DFT results

Compound; Symmetry; Case; Functional; Remark; Specific surface energy [J/m²]
rock-salt HfN; Fm-3m; (001) surface, 11.2 Å film; BLYP; doubtful: it includes the strain energy of another functional's geometry; 1.08
AlInP2(010); Pmc21; d_slab = 13.8 Å; SevenNet-l3i5 (machine-learned potential); -; 0.66